First-principles data

When NbW4MoC6 (P-6m2) (ε_biax = -1% in the (0001) plane) is calculated with PBEsol, the cell length a is 2.888 Å, the c is 17.07 Å, the theoretical density is 13.42 g/cc, the mean NN distance is 2.177 Å, the shortest W–neighbor distance in the first coordination shell is 2.155 Å and the distance from tungsten to the furthest atom in its first coordination sphere is 2.201 Å.

We ran PBEsol on MgZn (P63/mmc) (ε_biax = -1% in the (0001) plane) and found that its cell length a is 5.172 Å, its c is 8.960 Å, its theoretical density is 4.304 g/cc, its mean NN distance is 2.727 Å, its shortest Mg–neighbor distance in the first coordination shell is 2.714 Å and its distance from magnesium to the furthest atom in its first coordination sphere is 3.241 Å.

We ran PBE+U on NaBaCrO3 (Cmce) and found that its cell length a is 5.840 Å, its b is 11.28 Å and its c is 13.09 Å.

We ran PBE on a freestanding sheet of GaNbS2Se2 and found that its cell length a is 3.566 Å, its b is 6.606 Å, its mean NN distance is 2.409 Å and its height difference Δz between the highest and lowest atoms is 3.169 Å.

We ran PBEsol on 2H-SiGe (ε_biax = +1.2% in the (11-20) plane) and found that its cell length a is 3.943 Å, its c is 6.540 Å, its theoretical density is 3.831 g/cc, its mean NN distance is 2.410 Å, its shortest Ge–neighbor distance in the first coordination shell is 2.410 Å and its distance from germanium to the furthest atom in its first coordination sphere is 2.441 Å.

We ran PBEsol on SnSi11 (Cm) (+3% biaxial strain in the (001) plane) and found that its cell length a is 20.91 Å, its b is 4.022 Å, its c is 6.676 Å, its theoretical density is 2.709 g/cc, its mean NN distance is 2.389 Å and its shortest Sn–neighbor distance in the first coordination shell is 2.523 Å.

When In4Se3S (P3m1) (ε_biax = +1.5% in the (0001) plane) is calculated with PBE+D3(BJ), the cell length a is 4.043 Å, the c is 16.39 Å, the theoretical density is 5.215 g/cc, the mean NN distance is 2.637 Å, the shortest Se–neighbor distance in the first coordination shell is 2.657 Å and the distance from selenium to the furthest atom in its first coordination sphere is 2.660 Å.

Measurements on SnO2 (phase not stated) find a density of 6950 kg/m³ (tetragonal). We ran r2SCAN on SnO2 (C2221) and found that its cell length a is 5.715 Å, its b is 9.830 Å, its c is 9.729 Å, its theoretical density is 3.663 g/cc, its mean NN distance is 1.928 Å and its min. NN distance for Sn is 1.915 Å.

When GeSi5N8 (Pm) (ε_biax = +3% in the (001) plane) is calculated with PBEsol, the cell length a is 7.909 Å, the b is 3.027 Å, the c is 7.629 Å, the theoretical density is 3.452 g/cc, the mean NN distance is 1.754 Å and the shortest N–neighbor distance in the first coordination shell is 1.722 Å.

We ran PBEsol on PdNi6 (Immm) (-0.8% biaxial strain in the (010) plane) and found that its cell length a is 2.508 Å, its b is 3.497 Å, its c is 17.54 Å, its theoretical density is 9.903 g/cc, its mean NN distance is 2.418 Å and its shortest Ni–neighbor distance in the first coordination shell is 2.401 Å.

We ran PBEsol on AgLiSb2Br12 (R-3m) (at 5 GPa) and found that its cell length a is 7.109 Å, its c is 35.15 Å, its theoretical density is 4.265 g/cc, its mean NN distance is 2.506 Å and its mean first-shell distance at the Br site is 2.512 Å.

We ran PBEsol on cubic spinel CuRh2O4 and found that its cell length a is 8.475 Å, its theoretical density is 7.274 g/cc and its mean NN distance is 2.005 Å.

We ran PBE on Tb6Ni2Sn (Immm) and found that its cell length a is 9.290 Å, its b is 9.781 Å and its c is 10.20 Å.

When PbSi3C4 (P3m1) is calculated with PBE, the cell length a is 3.245 Å, the c is 10.81 Å, the theoretical density is 5.717 g/cc, the mean NN distance is 1.924 Å, the shortest Pb–neighbor distance in the first coordination shell is 2.149 Å and the distance from lead to the furthest atom in its first coordination sphere is 2.320 Å.

When Nb2Mo5 (Fmmm) (uniaxial strain ∥ [100]: -2%) is calculated with PBEsol, the cell length a is 3.100 Å, the b is 4.520 Å, the c is 31.44 Å, the theoretical density is 10.04 g/cc, the mean NN distance is 2.694 Å and the shortest Mo–neighbor distance in the first coordination shell is 2.667 Å.

In experiments on unstrained Mg3P2 (anti-Mn2O3 type, Ia-3), the density is 2.06 g/cm³ (298 K). When Mg3P2 (P-3m1) (+1% biaxial strain in the (0001) plane) is calculated with PBEsol, the cell length a is 4.178 Å, the c is 6.439 Å, the theoretical density is 2.301 g/cc, the mean NN distance is 2.596 Å, the shortest P–neighbor distance in the first coordination shell is 2.536 Å and the distance from phosphorus to the furthest atom in its first coordination sphere is 2.838 Å.